Simulation summary

Ga3AlSb2P2 (Cmm2) by PET-OMAD-S (machine-learned potential) -> bulk modulus 62 GPa